Calculated properties

PBEsol ΔSCF on r2SCAN geometries predicts that the V<sub>La</sub>-Ge<sub>La</sub> complex in hexagonal La<sub>2</sub>O<sub>3</sub> (P-3m1, #164) (charge -2, atom: O with 3 La at 2.28 to 2.30 Å, 2.5 Å from the defect) (remark: such values missed their lab check) has an O 1s BE shift referenced to the same crystallographic site in the pristine host of -0.60 eV and an O 1s core-level binding energy shift relative to the average over O sites in the perfect crystal of -0.47 eV.

harmonic transition-state theory on rev-vdW-DF2 predicts that the reaction Ni(iPr-dad)2* → Ni(CH3CH(CH3)NCHCHNC(CH3)CH3)(iPr-dad)* + H* on Al/Ni-terminated NiAl(110) precovered with 0.6 iPr-dad per nm² (1.64 nm² cell, iPr-dad: 1,4-diisopropyl-1,4-diazabutadiene) (remark: this method missed its lab check on clean surfaces' barriers; any barrier to entering the layer is left out; may be too fast, as any rise to the separated fragments isn't counted) has a log10 of the reactive sticking coefficient at 300 °C, neglecting site blocking by the layer of -2.2.

r2SCAN gives an In atom (bonded to 6 O at 2.07 to 2.27 Å) in amorphous InGaZnO_x (In/Ga/Zn molar ratio 1/1/2) (defect-free, melt-quenched sample 8) (remark: such values missed their lab check, which had only other elements; a learned potential made the glass) a QCC C_Q for In-115 of -159 MHz and an EFG tensor asymmetry of 0.85.

PBEsol predicts that B at the Σ5 (210)[001] symmetric tilt grain boundary in bcc W (one solute atom per 0.90 nm²) (remark: only its sign in r2SCAN was checked against measurements; may depend strongly on the coverage; the fracture surfaces are metastable) has a Δ(2γ_int) per solute atom in the Rice-Wang model, solute in the as-cleaved position (negative = embrittling) of 0.61 eV.

DD-r2SCAN gives Hf on Ga's site next to a vacancy of Ga in β-Ga2O3 (C2/m) (on the Ga site with 4 O neighbours at a mean 1.84 Å and the Ga site with 4 O neighbours at a mean 1.84 Å, net spin 1 μB at charge -1 and 0 μB at charge -2, in a metastable form at charge -1) (remark: it has rearranged away from the named sites; one charge is never the lowest (negative U); the host also self-traps holes; such values missed their lab check) a vertical optical emission energy, defect to valence band, charge -2 before capture of 0.94 eV and a Franck-Condon photoionization energy for hole release from charge -1 of 3.75 eV.

transition-state theory on r2SCAN+rVV10 predicts that the etch step NF3(g) → 2 F (each on 1 Ti) + NF (on 1 O), with the surface's Ti-O and Ti-O parted (NF3 breaking its N-F bond) on clean (001) surface of anatase TiO<sub>2</sub> (1.28 nm² surface cell) (remark: not checked against measurements; the surface is metastable, as it has a lower form) has a log10 of the rate per empty site in s⁻¹ for gas-phase reactant at 1 Torr crossing the barrier at 25 °C of 3.0, a log10 of the rate per empty site in s⁻¹ for gas-phase reactant at 1 Torr crossing the barrier at 250 °C of 2.2, a log10 of the rate per empty site in s⁻¹ for gas-phase reactant at 1 Torr crossing the barrier at 600 °C of 2.0, a log10 of the rate constant (s⁻¹) from the adsorbed state at 25 °C of 8.5, a log10 of the rate constant (s⁻¹) from the adsorbed state at 250 °C of 9.9 and a log10 of the rate constant (s⁻¹) from the adsorbed state at 600 °C of 10.7.

r2SCAN gives a Zr<sub>Y</sub> center in cubic O<sub>3</sub>Y<sub>2</sub> (Ia-3, #206) (Y site in a shell of 6 O, mean radius 2.28 Å, charge states 0 and -1 with net moments of 1 μB and 0 μB respectively, the 0 state being metastable) (remark: such energies were too low in their lab check) an optical ionization energy (vertical) for electron detrapping from charge -1 of 1.19 eV.

r2SCAN+rVV10 predicts that the band of the symmetric Mo-O stretch of O bonded to three Mo (8 modes per cell) on Mo(110) covered by half a monolayer of O in 3-fold hollow sites with (2×1) periodicity (cell area 1.1 nm²) (remark: such values missed their lab check in r2SCAN+rVV10) has an intensity-weighted band center in the harmonic approximation of 600 cm^-1.

r2SCAN+rVV10 predicts that the band of the rock of CH3 bonded to N (mixed with the antisymmetric N-C stretch of CH3 bonded to N; the 3rd highest in wavenumber of 3 such; 2 modes per cell) at the reacting site after the step HfCp(NMe2)3 → Hf(C5H5)(NMe2)2* + NMe2* on bare buckled-dimer Si(100)-p(2×2) surface (cell area 1.2 nm²) (remark: the product may have lower forms) has an intensity-weighted band center in the harmonic approximation of 1065 cm^-1 and a harmonic freq. (deuterated, H → D) of 824 cm^-1.

a collision-limit estimate on CCSD(T)//PBE0-D3(BJ) predicts that the gas-phase reaction Al(SiCl3)Cl2 → AlCl2 + SiCl3 (remark: not checked against measurements) has a maximum possible log10 k∞ at 200 °C, k∞ in s⁻¹ of -13.5, a maximum possible log10 k∞ at 300 °C, k∞ in s⁻¹ of -7.8 and a maximum possible log10 k∞ at 400 °C, k∞ in s⁻¹ of -3.8.

optB88-vdW//rev-vdW-DF2 predicts that the reaction Cu(hfac)(cod)* → Cu(cyclo[CCH2CH2CHCHCH2CH2CH])(hfac)* + H* on Al-terminated θ-CuAl2(001) precovered with 21.9 Cu per nm² (1.83 nm² cell, cod: 1,5-cyclooctadiene, hfac: hexafluoroacetylacetonate) (remark: the same calculation in rev-vdW-DF2 missed its lab check on clean surfaces' barriers; the surface itself rearranges; counts from the reactant's rearranged layer; the layer is metastable) has an E<sub>TS</sub> − E(gas-phase reactant) of -1.34 eV.

HSE06 predicts that the V<sub>N</sub>-Zn<sub>Ga</sub> complex in GaN (charge +1, spin 1/2, about Cs symmetry, nucleus: Ga with 4 N at 1.93 to 1.98 Å, 3.07 Å from the atom with the most spin, mean of 2 alike) (remark: this charge is never the stable one; rough, as it's sensitive to the k-mesh; the isotropic part lacks core polarization) has a gallium-69 hyperfine parameter along the principal axis of weakest coupling of 19.1 MHz, an intermediate-magnitude principal value of the ⁶⁹Ga hyperfine tensor of 19.4 MHz and a ⁶⁹Ga principal hyperfine coupling constant (largest in magnitude) of 24.0 MHz.

rev-vdW-DF2 gives the reaction CH4* → CH3* + H* on Si-terminated IrSi(011) (axes b < a < c) precovered with 8.9 CH3 per nm² (surface cell area 1.57 nm²) (remark: not checked against measurements; the layer rearranges into a lower form than its reference; the layer has a lower arrangement that the search missed) a Δ<sub>r</sub>E for separately adsorbed species of 0.50 eV.

r2SCAN gives a Zn atom (bonded to 4 O; 2.53 Å from the defect) at interstitial H (charge +1; as a hydroxyl; nearest metals Zn at 2.3 Å, Zn at 2.4 Å, Ga at 2.5 Å, Zn at 2.5 Å and Zn at 2.5 Å) in Ga-Zn-O in the amorphous phase (Ga:Zn at. ratio 1:2) (remark: not checked against measurements; a learned potential made the glass; without the cell's charged background, about 0.2 eV higher per unit of positive charge; with the core hole its sign may differ) an initial-state Zn 1s core-level shift (CLS) from the mean Zn binding energy in the defect-free film of 0.70 eV and an initial-state Zn 1s core-level binding energy shift relative to the same atom in the defect-free structure of 0.36 eV.

PBEsol with a finer k-mesh on r2SCAN+rVV10 geometries gives a polar orthorhombic Hf<sub>0.5</sub>Zr<sub>0.5</sub>O<sub>2</sub>(111) thin film (space group Pca2_1) with rhodium (111) top and bottom electrodes shorted together (6 cation planes thick, ordered alloy, fcc Rh strained to fit the film, abrupt single-domain model, polarization counted from cubic fluorite, with 1 O removed for each outermost cation at its top interface, polarized toward the top interface) (remark: not checked against measurements; includes any change in the interface's reconstruction) an energy relative to the stoichiometric interface (O<sub>2</sub> reference at 0 K, uncorrected) of 3.62 eV per O removed.

r2SCAN gives an O atom (bonded to 2 In and 2 Zn at 2.00 to 2.50 Å) in amorphous In-Ga-Zn oxide (In:Ga:Zn = 5:1:6) (defect-free, quenched sample 6) (remark: such values missed their lab check; a learned potential made the glass) an oxygen-17 quadrupolar coupling C_Q of 2.31 MHz and an EFG tensor asymmetry of 0.57.